Relaxed structures from a DFT study of Cd on Si's site at the perfect screw dislocation in Si (Fd-3m)

They can include metastable forms and reference structures, such as a clean host or a free molecule. Learned potentials proposed many of the starting structures, and made any amorphous part.

The defect in the dipole's cell (CdSi575), relaxed in r2SCAN with forces of up to 0.13 eV/Å left:
576
Lattice="20.3435 -18.8596 1.9249 19.8426 18.8596 -1.9245 0 0 15.3992" pbc="T T T"
Si 28.888 9.815 -0.953
Si 13.287 8.965 -0.688
Si 26.654 9.075 -0.732
Si 13.279 6.609 -0.625
Si 15.506 9.771 -0.551
Si 24.412 13.013 -0.576
Si 17.762 5.875 -0.46
Si 24.436 5.927 -0.53
Si 19.973 9.04 -0.493
Si 22.194 9.846 -0.535
Si 15.506 12.129 -0.519
Si 22.189 12.206 -0.485
Si 19.98 6.683 -0.449
Si 17.724 12.933 -0.444
Si 17.791 3.52 -0.32
Si 17.702 15.288 -0.314
Si 19.912 16.106 -0.294
Si 13.571 -0.456 0.05
Si 15.736 0.36 -0.029
Si 39.059 0.387 0.007
Si 19.849 18.459 -0.047
Si 5.595 0.448 0.077
Si 28.793 0.547 0.288
Si 24.678 -3.461 0.398
Si 13.508 -2.816 0.361
Si 5.483 2.793 0.354
Si 34.511 3.461 0.394
Si 26.891 -2.664 0.542
Si 32.295 2.643 0.514
Si 11.321 -3.704 0.645
Si 7.715 3.514 0.606
Si 11.31 -6.023 0.722
Si 7.707 5.889 0.702
Si 29.148 -6.668 0.839
Si 30.012 6.67 0.848
Si 30.022 9.029 0.922
Si 9.057 -6.686 1.045
Si 9.929 9.019 0.972
Si 9.924 6.654 1.05
Si 31.363 -5.901 1.186
Si 27.748 3.688 1.247
Si 27.76 6.006 1.173
Si 12.165 9.761 1.192
Si 25.544 9.851 1.24
Si 31.354 -3.526 1.281
Si 12.203 2.677 1.35
Si 14.409 5.843 1.346
Si 25.545 12.216 1.299
Si 6.764 -2.661 1.377
Si 16.631 6.644 1.44
Si 23.322 6.708 1.405
Si 16.628 9.001 1.39
Si 23.317 9.066 1.373
Si 18.847 9.806 1.432
Si 14.382 12.912 1.394
Si 4.545 -3.482 1.496
Si 33.585 -2.804 1.53
Si 25.563 2.797 1.531
Si 14.424 3.484 1.492
Si 21.103 5.903 1.482
Si 18.84 12.162 1.475
Si 21.057 12.97 1.463
Si 10.286 -0.549 1.603
Si 18.915 2.733 1.638
Si 21.126 3.546 1.616
Si 21.029 15.325 1.602
Si 33.472 -0.46 1.808
Si 25.5 0.438 1.84
Si 23.335 -0.38 1.919
Si 2.193 0.425 1.894
Si 12.405 0.352 1.883
Si 18.989 0.381 1.904
Si 35.696 0.357 1.909
Si 16.784 -0.439 1.952
Si 6.676 -0.335 2.023
Si 19.148 -16.117 2.179
Si 21.355 -15.286 2.189
Si 21.283 -3.548 2.211
Si 16.837 -2.794 2.184
Si 21.325 -12.909 2.322
Si 21.319 -5.905 2.35
Si 14.624 -3.596 2.292
Si 23.493 -2.721 2.257
Si 35.651 2.7 2.266
Si 4.357 3.589 2.277
Si 16.861 -12.228 2.384
Si 23.553 -12.113 2.392
Si 23.603 -9.75 2.445
Si 19.1 -6.724 2.357
Si 14.638 -5.951 2.424
Si 14.643 -13.034 2.472
Si 16.849 -9.868 2.469
Si 19.037 -9.068 2.54
Si 25.809 -6.613 2.518
Si 10.156 -2.773 2.512
Si 12.415 -9.094 2.626
Si 25.82 -8.97 2.602
Si 12.421 -6.746 2.634
Si 28.051 -3.485 2.586
Si 31.145 3.479 2.558
Si 28.041 -5.853 2.707
Si 8.812 2.871 2.653
Si 31.142 5.844 2.7
Si 28.803 0.562 2.809
Si 8.71 0.564 2.929
Si 28.891 9.829 2.902
Si 7.936 -5.866 3.036
Si 11.058 5.85 3.043
Si 32.511 -6.748 3.109
Si 28.9 2.867 3.088
Si 26.66 9.076 3.145
Si 7.947 -3.496 3.153
Si 30.255 -2.768 3.23
Si 11.06 3.483 3.182
Si 13.283 6.634 3.231
Si 26.658 6.718 3.158
Si 13.28 8.997 3.167
Si 24.436 5.934 3.329
Si 15.506 9.779 3.299
Si 22.191 9.839 3.312
Si 15.499 12.136 3.33
Si 24.409 13.002 3.261
Si 34.713 -3.592 3.448
Si 17.756 5.867 3.387
Si 19.975 6.676 3.397
Si 19.971 9.033 3.354
Si 22.188 12.197 3.361
Si 17.718 12.939 3.407
Si 3.394 -2.712 3.475
Si 15.564 2.695 3.473
Si 17.779 3.51 3.525
Si 24.453 3.58 3.455
Si 17.694 15.295 3.54
Si 36.925 -2.787 3.551
Si 22.243 2.769 3.563
Si 19.905 16.107 3.561
Si 26.769 -0.339 3.712
Si 3.241 -0.368 3.812
Si 36.873 -0.434 3.782
Si 15.607 0.351 3.827
Si 22.291 0.419 3.832
Si 39.079 0.384 3.832
Si 19.831 18.457 3.826
Si 13.381 -0.463 3.931
Si 20.103 -0.403 3.858
Si 5.406 0.444 3.893
Si 32.498 0.356 3.857
Si 22.49 -16.079 4.092
Si 18.024 -15.345 4.14
Si 17.953 -3.565 4.131
Si 20.166 -2.756 4.106
Si 30.381 -0.546 4.138
Si 24.641 -3.484 4.244
Si 13.492 -2.807 4.209
Si 5.47 2.804 4.203
Si 17.999 -12.989 4.282
Si 24.676 -12.913 4.322
Si 20.214 -12.168 4.272
Si 15.761 -6.735 4.338
Si 22.447 -6.655 4.303
Si 17.979 -5.921 4.264
Si 34.515 3.486 4.252
Si 13.526 -12.245 4.442
Si 20.217 -9.809 4.38
Si 15.719 -9.094 4.391
Si 22.447 -9.013 4.352
Si 24.669 -5.845 4.397
Si 26.859 -2.663 4.362
Si 32.294 2.68 4.39
Si 26.906 -12.141 4.504
Si 13.51 -9.892 4.525
Si 26.939 -9.786 4.531
Si 11.26 -3.528 4.459
Si 7.657 3.689 4.492
Si 11.268 -5.903 4.557
Si 7.667 6.008 4.566
Si 29.157 -6.682 4.696
Si 30.011 6.652 4.691
Si 29.161 -9.04 4.777
Si 9.943 9.026 4.829
Si 30.003 9.016 4.775
Si 9.051 -6.667 4.903
Si 9.922 6.668 4.896
Si 31.407 -6.02 5.022
Si 27.797 5.886 5.037
Si 31.416 -3.701 5.096
Si 27.806 3.511 5.133
Si 12.169 9.776 5.073
Si 25.528 9.875 5.088
Si 6.773 -2.692 5.197
Si 12.213 2.647 5.227
Si 14.408 5.83 5.193
Si 16.629 8.998 5.237
Si 23.31 9.069 5.224
Si 25.53 12.23 5.153
Si 4.551 -3.499 5.332
Si 14.432 3.467 5.345
Si 21.095 5.908 5.332
Si 16.631 6.638 5.289
Si 23.312 6.712 5.257
Si 18.85 9.804 5.279
Si 18.844 12.161 5.32
Si 14.385 12.912 5.253
Si 21.064 12.971 5.31
Si 33.6 -2.812 5.379
Si 25.576 2.788 5.381
Si 21.041 15.327 5.447
Si 8.691 0.534 5.45
Si 18.906 2.736 5.484
Si 21.116 3.553 5.463
Si 33.663 -0.454 5.69
Si 6.57 -0.366 5.728
Si 18.968 0.383 5.73
Si 25.689 0.443 5.658
Si 16.778 -0.433 5.758
Si 23.464 -0.372 5.76
Si 2.195 0.414 5.798
Si 35.828 0.36 5.766
Si 12.301 0.322 5.877
Si 19.163 -16.126 6.023
Si 21.374 -15.313 6.041
Si 16.823 -2.783 6.031
Si 14.614 -3.597 6.138
Si 21.293 -3.529 6.065
Si 23.508 -2.714 6.115
Si 35.673 2.699 6.106
Si 4.356 3.578 6.137
Si 21.352 -12.957 6.174
Si 16.876 -12.213 6.23
Si 19.098 -6.693 6.199
Si 21.318 -5.886 6.204
Si 14.655 -13.017 6.327
Si 23.57 -12.148 6.254
Si 16.875 -9.856 6.287
Si 23.572 -9.791 6.288
Si 19.099 -9.049 6.278
Si 14.634 -5.953 6.265
Si 25.801 -9.013 6.423
Si 12.408 -6.734 6.438
Si 25.792 -6.65 6.36
Si 28.011 -3.499 6.406
Si 8.82 2.757 6.359
Si 31.119 3.481 6.435
Si 12.385 -9.091 6.46
Si 28.016 -5.866 6.547
Si 10.165 -2.882 6.505
Si 31.129 5.85 6.556
Si 30.359 -0.579 6.658
Si 10.266 -0.577 6.781
Si 28.878 9.817 6.75
Si 7.918 -5.86 6.895
Si 30.258 -2.885 6.934
Si 11.04 5.845 6.887
Si 32.508 -6.729 7.008
Si 7.916 -3.494 7.032
Si 11.028 3.477 7.005
Si 26.648 6.728 6.96
Si 13.293 8.963 7.011
Si 26.646 9.077 6.97
Si 28.912 2.757 7.078
Si 13.279 6.607 7.075
Si 15.51 9.77 7.148
Si 24.412 13.011 7.125
Si 17.762 5.876 7.24
Si 24.434 5.928 7.169
Si 19.973 9.04 7.207
Si 22.194 9.846 7.165
Si 15.507 12.128 7.18
Si 22.189 12.205 7.215
Si 34.71 -3.594 7.303
Si 3.416 -2.722 7.319
Si 15.579 2.707 7.333
Si 24.447 3.573 7.299
Si 19.98 6.683 7.251
Si 17.724 12.931 7.254
Si 36.92 -2.786 7.411
Si 22.235 2.768 7.403
Si 17.79 3.521 7.38
Si 17.702 15.285 7.384
Si 19.912 16.101 7.405
Si 32.392 0.321 7.561
Si 22.287 0.415 7.634
Si 19.85 18.452 7.65
Si 13.57 -0.454 7.75
Si 3.373 -0.381 7.67
Si 20.081 -0.403 7.685
Si 26.665 -0.37 7.705
Si 36.871 -0.436 7.68
Si 15.733 0.366 7.672
Si 39.06 0.382 7.705
Si 5.594 0.445 7.777
Si 22.49 -16.093 7.953
Si 18.039 -15.341 7.982
Si 17.944 -3.562 7.975
Si 20.156 -2.753 7.951
Si 28.783 0.533 7.986
Si 18.012 -12.988 8.124
Si 20.23 -12.182 8.107
Si 17.968 -5.917 8.111
Si 24.647 -3.503 8.097
Si 13.505 -2.814 8.063
Si 5.483 2.791 8.057
Si 34.521 3.466 8.088
Si 24.687 -12.925 8.192
Si 20.231 -9.828 8.162
Si 15.745 -9.087 8.223
Si 22.451 -9.018 8.2
Si 15.75 -6.729 8.19
Si 22.442 -6.662 8.151
Si 24.665 -5.861 8.244
Si 26.867 -2.694 8.239
Si 32.302 2.645 8.21
Si 13.519 -12.233 8.29
Si 11.318 -3.701 8.346
Si 7.716 3.511 8.306
Si 26.904 -12.127 8.404
Si 13.516 -9.868 8.356
Si 26.914 -9.776 8.397
Si 11.308 -6.02 8.423
Si 7.705 5.886 8.405
Si 29.148 -6.67 8.539
Si 30.009 6.67 8.547
Si 29.15 -9.034 8.619
Si 30.013 9.029 8.623
Si 9.054 -6.684 8.746
Si 9.936 9.016 8.668
Si 9.923 6.653 8.751
Si 31.362 -5.903 8.886
Si 27.747 3.686 8.945
Si 27.757 6.005 8.871
Si 12.17 9.759 8.89
Si 25.542 9.852 8.943
Si 31.352 -3.528 8.981
Si 14.409 5.844 9.047
Si 25.545 12.216 9.001
Si 6.764 -2.662 9.077
Si 12.203 2.677 9.05
Si 16.631 6.644 9.14
Si 23.321 6.709 9.106
Si 16.628 9.001 9.091
Si 23.315 9.067 9.074
Si 18.848 9.806 9.133
Si 14.383 12.909 9.092
Si 4.545 -3.485 9.197
Si 33.583 -2.806 9.229
Si 25.563 2.795 9.229
Si 14.424 3.485 9.194
Si 21.102 5.904 9.183
Si 18.84 12.162 9.175
Si 21.057 12.969 9.164
Si 10.285 -0.548 9.303
Si 18.914 2.736 9.338
Si 21.125 3.548 9.316
Si 21.029 15.323 9.303
Si 33.47 -0.462 9.507
Si 25.499 0.436 9.539
Si 23.335 -0.381 9.617
Si 2.199 0.406 9.595
Si 12.405 0.353 9.584
Si 18.988 0.385 9.604
Si 35.694 0.354 9.606
Si 16.781 -0.429 9.653
Si 6.675 -0.336 9.725
Si 19.157 -16.127 9.876
Si 21.369 -15.313 9.891
Si 21.281 -3.539 9.909
Si 16.833 -2.781 9.887
Si 21.349 -12.959 10.022
Si 19.095 -9.061 10.049
Si 19.094 -6.703 10.04
Si 14.623 -3.593 9.993
Si 23.491 -2.722 9.956
Si 35.65 2.697 9.963
Si 4.355 3.582 9.983
Si 16.876 -12.227 10.071
Si 23.564 -12.145 10.107
Si 16.875 -9.869 10.129
Si 23.572 -9.786 10.143
Si 14.638 -5.949 10.128
Si 21.311 -5.893 10.05
Si 14.652 -13.03 10.164
Si 25.795 -6.626 10.215
Si 10.155 -2.772 10.214
Si 12.404 -9.092 10.324
Si 25.794 -8.981 10.279
Si 12.42 -6.743 10.335
Si 28.041 -3.495 10.283
Si 31.146 3.478 10.254
Si 28.031 -5.863 10.403
Si 8.811 2.871 10.354
Si 31.143 5.843 10.395
Si 28.801 0.56 10.506
Si 8.709 0.564 10.63
Si 28.892 9.829 10.604
Si 7.935 -5.865 10.737
Si 11.057 5.85 10.744
Si 32.512 -6.75 10.807
Si 28.9 2.865 10.784
Si 26.661 9.075 10.846
Si 7.946 -3.495 10.854
Si 30.248 -2.774 10.926
Si 11.06 3.483 10.883
Si 13.283 6.634 10.931
Si 26.659 6.718 10.858
Si 13.28 8.996 10.868
Si 24.436 5.934 11.028
Si 15.506 9.78 10.999
Si 22.19 9.839 11.014
Si 15.499 12.136 11.03
Si 24.409 13.001 10.964
Si 34.712 -3.595 11.146
Si 17.756 5.868 11.088
Si 19.975 6.676 11.097
Si 19.97 9.033 11.056
Si 22.188 12.197 11.062
Si 17.718 12.941 11.107
Si 36.924 -2.791 11.248
Si 3.395 -2.716 11.18
Si 15.563 2.696 11.175
Si 17.779 3.511 11.226
Si 24.453 3.579 11.153
Si 17.693 15.298 11.239
Si 22.244 2.769 11.262
Si 19.905 16.11 11.261
Si 26.768 -0.339 11.41
Si 3.241 -0.374 11.516
Si 36.87 -0.439 11.479
Si 15.607 0.353 11.531
Si 22.291 0.419 11.53
Si 39.077 0.378 11.527
Si 19.829 18.462 11.527
Si 13.382 -0.462 11.632
Si 20.102 -0.402 11.558
Si 5.405 0.442 11.596
Si 32.493 0.35 11.555
Si 22.495 -16.107 11.786
Si 18.024 -15.354 11.832
Si 17.955 -3.57 11.824
Si 20.166 -2.754 11.806
Si 30.375 -0.552 11.835
Si 20.222 -12.19 11.947
Si 20.228 -9.83 11.943
Si 24.64 -3.484 11.943
Si 13.493 -2.807 11.912
Si 5.468 2.801 11.908
Si 34.507 3.476 11.948
Si 18.002 -12.999 11.973
Si 24.673 -12.922 12.044
Si 15.767 -6.737 12.042
Si 22.444 -6.655 11.998
Si 17.985 -5.926 11.962
Si 13.529 -12.248 12.133
Si 15.743 -9.097 12.063
Si 22.45 -9.014 12.052
Si 24.667 -5.846 12.096
Si 26.859 -2.663 12.061
Si 32.288 2.674 12.087
Si 26.904 -12.146 12.208
Si 13.525 -9.895 12.202
Si 26.932 -9.791 12.211
Si 11.26 -3.527 12.16
Si 7.655 3.689 12.194
Si 11.268 -5.902 12.259
Si 7.666 6.009 12.27
Si 29.153 -6.685 12.392
Si 30.016 6.652 12.389
Si 29.156 -9.042 12.463
Si 9.934 9.027 12.524
Si 30.019 9.015 12.468
Si 9.052 -6.667 12.604
Si 9.92 6.668 12.596
Si 31.403 -6.026 12.718
Si 27.801 5.886 12.735
Si 31.41 -3.708 12.792
Si 27.809 3.511 12.831
Si 12.163 9.776 12.771
Si 25.53 9.874 12.789
Si 6.773 -2.693 12.898
Si 12.213 2.648 12.928
Si 14.408 5.831 12.894
Si 16.628 8.999 12.938
Si 23.312 9.068 12.924
Si 25.532 12.228 12.854
Si 4.551 -3.501 13.035
Si 14.433 3.468 13.046
Si 21.095 5.907 13.032
Si 16.631 6.639 12.99
Si 23.313 6.71 12.957
Si 18.849 9.805 12.98
Si 18.844 12.164 13.02
Si 14.385 12.912 12.953
Si 21.063 12.973 13.01
Si 33.592 -2.824 13.076
Si 25.578 2.79 13.079
Si 21.04 15.331 13.147
Si 8.69 0.534 13.151
Si 18.906 2.734 13.184
Si 21.116 3.551 13.163
Si 33.65 -0.471 13.388
Si 6.57 -0.368 13.429
Si 18.969 0.381 13.431
Si 25.69 0.447 13.356
Si 16.781 -0.442 13.459
Si 23.465 -0.37 13.457
Si 35.812 0.333 13.463
Si 2.191 0.424 13.498
Si 12.302 0.322 13.577
Si 19.156 -16.133 13.722
Si 21.372 -15.331 13.724
Si 16.831 -2.795 13.73
Si 19.067 -9.071 13.782
Si 14.619 -3.601 13.837
Si 21.296 -3.532 13.763
Si 23.512 -2.709 13.815
Si 35.637 2.663 13.807
Si 4.353 3.585 13.837
Si 21.339 -12.971 13.868
Si 16.867 -12.23 13.917
Si 19.115 -6.721 13.894
Si 21.331 -5.889 13.909
Si 14.648 -13.026 14.023
Si 23.553 -12.134 13.967
Si 16.878 -9.873 13.97
Si 23.589 -9.772 13.992
Si 14.639 -5.957 13.967
Si 25.814 -9.009 14.107
Si 12.413 -6.736 14.135
Si 25.795 -6.645 14.058
Si 28.013 -3.495 14.106
Si 8.82 2.757 14.06
Si 31.123 3.485 14.134
Si 12.408 -9.094 14.152
Si 28.018 -5.863 14.244
Si 10.166 -2.883 14.205
Si 31.133 5.853 14.255
Si 30.356 -0.579 14.356
Si 10.267 -0.577 14.48
Si 7.919 -5.861 14.595
Si 30.26 -2.885 14.632
Si 11.041 5.846 14.586
Si 32.506 -6.729 14.707
Si 7.917 -3.496 14.732
Si 11.028 3.478 14.704
Si 26.65 6.726 14.66
Si 28.918 2.765 14.778
Si 34.709 -3.594 15.003
Si 3.413 -2.715 15.019
Si 15.581 2.703 15.032
Si 24.448 3.572 14.999
Si 36.919 -2.785 15.112
Si 22.236 2.766 15.102
Si 32.389 0.318 15.261
Si 22.288 0.412 15.334
Si 3.37 -0.369 15.371
Si 20.083 -0.409 15.384
Si 36.87 -0.435 15.381
Si 26.676 -0.35 15.404
Si 22.482 -16.076 15.654
Si 17.994 -15.396 15.679
Si 17.953 -3.589 15.673
Si 20.159 -2.762 15.652
Si 17.945 -13.056 15.829
Si 20.137 -12.341 15.774
Si 17.983 -5.954 15.813
Si 24.682 -12.918 15.892
Cd 20.261 -9.808 15.891
Si 15.772 -9.092 15.927
Si 22.582 -8.913 15.909
Si 15.756 -6.736 15.889
Si 22.511 -6.599 15.852
Si 24.708 -5.802 15.945
Si 13.523 -12.232 15.99
Si 26.9 -12.121 16.105
Si 13.537 -9.868 16.053
Si 26.908 -9.769 16.098
Si 29.146 -9.032 16.319
